solid Cr(C13H16)(CO)3 (C13H16 has SMILES C1=CC(Cc2ccccc2)CCC1), molecular solid, P21/c, 4 f.u. per primitive cell by rev-vdW-DF2 => ⟨Cr–C⟩ 2.091 Å, shortest intermolecular carbon–hydrogen contact distance 2.56 Å, shortest intermolecular oxygen–hydrogen contact distance 2.37 Å, minimum intermolecular H–H distance 2.11 Å, shortest intermolecular chromium–carbon contact distance 4.30 Å